First-principles data

According to r²SCAN+SOC, a Hf atom occupying a Zr lattice site (Hf$_{Zr}$) in ZrAuZn$_4$ (space group #191) (sublattice concentration 1/6) has a density of states within about 0.4 eV of the Fermi level of 0.370 states/eV per atom.
At the GGA-PBEsol level, a vanadium-on-molybdenum substitution in Mo1 O4 P1 (space group Cmcm, orthorhombic) (1 out of 8) (remark: not the ground state) shows a net spin moment of the cell of 22.97 μB and a largest spin moment on one atom of 1.881 μB.
At the r²SCAN level, a BaCoO$_2$(10$\bar{1}$0) slab (space group #152) (11.5 Å slab) (remark: doubtful: the cell isn't fully relaxed) shows a magnetic moment of 0.75 μB/atom.
At the GW (G0W0@r²SCAN) level, RbKAuSb (space group Amm2) shows a theoretical widest gap near the Fermi level of 1.620 eV and a theoretical gap between filled and empty levels of 1.620 eV.
According to GGA-PBEsol, a neutral B vacancy (V$_{B}$) (9-fold site) in Mn$_5$B$_3$ (space group #69) (Mn-rich case, periodic cell with 32 atoms) (remark: doubtful: it relaxed to a cell whose proportions differ from the given one's by over 8%) has a formation energy of 0.73 eV.
According to r²SCAN, a neutral Sc vacancy in ScTiNi4Ga2 (space group P-6m2) (32-atom cell, from the pure elements) has a formation energy of 4.33 eV.
At the HSE level, a neutral Bi-on-Y antisite (Bi$_{Y}$) in Y$_4$Bi$_3$ (space group #220) (Y-rich case, periodic cell with 28 atoms) (remark: doubtful: it includes the strain energy of another functional's geometry) shows a formation energy of 3.48 eV.
According to HSE, a neutral In-on-S antisite (In$_{S}$) (site 2 of 2) in Sc$_6$InS$_4$ (space group #11) (44-atom supercell) has a density of states within about 0.4 eV of the Fermi level of 0.413 states/eV per atom.
According to MACE-MPA-0 (machine-learned potential), PtNiZn$_3$ (space group #15) has a volume of 13.6 Å³/atom.
According to GGA-PBEsol, BaLaNSe (space group #29) has a formation energy of -1.60 eV/atom.
According to HSE, the (11-20) surface of CaLaRh4In2 (space group P-6m2) (11.3 Å film) has a theoretical band gap of 0.00 eV.
At the DFT-LDA level, a neutral Ta-on-W antisite (Ta$_{W}$) (next to 8 W) in TaW$_8$ (space group #139) (27-atom supercell) (remark: doubtful) shows a density of states within about 0.4 eV of the Fermi level of 0.447 states/eV per atom.